First-principles data

* monoclinic Hf6NbC4N3 (Cm): DFT (PBEsol) lattice constant a 5.587 Å, unit-cell edge length b 3.225 Å, lattice constant c 18.37 Å
* monoclinic Sn6GeSi5 (Pm), neutral tin vacancy (V_Sn) (site 2 of 6), 24-atom cell, chemical potentials of the pure elements: SevenNet-0 (machine-learned potential) E_f 0.5 eV
* V3Mo2 (R-3m): DFT (PBEsol) (remark: without LO-TO splitting) highest-frequency Γ mode without LO–TO splitting 277 1/cm
* stannite Cu2HgSiTe4 (I-42m), Nb substituting for Hg, 1 in 5: r2SCANh theoretical largest eigenvalue gap in the neighborhood of the Fermi level 0.448 eV
* monoclinic InB4Sb5 (Cm), neutral interstitial lithium (Li_i), 30 atoms/cell: TM DOS near EF (about ±0.4 eV) 0.200 states/eV per atom
* tetragonal BaSr4Zn intermetallic (P4/mmm), (101) surface plane, 11.6 Å thick layer: DFT-LDA surface energy σ 0.8 J m⁻²
* SrZrPdTe3 (P21/m): PET-OMAD-S+D3(BJ) (machine-learned potential) enthalpy of formation -1.1 eV per atom
* tetragonal Hf3Si2 (hafnium silicide) (P4/mbm), antimony dopant on a silicon site (Sb_Si), 1 in every 12 substituted: DFT (r2SCAN) lattice constant a 7.044 Å, lattice constant c 3.683 Å, average nearest-neighbor distance at the 9-coordinate dopant site 2.838 Å, relative change in mean atomic volume 1.849 %
* MgZr12Al3 (P4/mmm), In substituting for Al (site 2 of 2), 1 in 6: hybrid DFT (HSE06) DOS near EF (about ±0.4 eV) 0.698 states/eV per atom
* Mg2PtAg3O6 (magnesium platinum silver oxide), thin film exposing the (010) face, approximately 14 Å in thickness, {11-20}-oriented with respect to the parent hexagonal axes: DFT-LDA vacuum work function 5.0 eV
* Ca6Pd5Ag (Cmmm): HSE12s DOS near EF (about ±0.4 eV) 0.295 states/eV per atom
* hexagonal SrPdP (strontium palladium phosphide) (P-6m2), (11-20) surface plane, 10.2 Å thick layer: hybrid DFT (HSE06) DOS near EF (about ±0.2 eV) 0.419 states/eV per atom